Simulation summary

r²SCAN+rVV10 predicts that the (02-21) surface of Pt3Te8 [R-3] has a surface energy of 0.5 J/m2. DFT (r2SCAN) gives B2GeHf2 [P6_3/mmc, hexagonal] a density of 11.15 g/cm³, an energy above competing phases of 65 meV/atom, a cohesive energy of 6.65 eV/atom and a states at Fermi level of 0.19 per eV per atom. r²SCAN+rVV10 predicts that Na2Ge(OH)6 [R-3] has a volume of 8 Å³/atom. DFT (r2SCAN) gives MgRh2V [Fm-3m, cubic] a net moment of 0.0 μB/atom.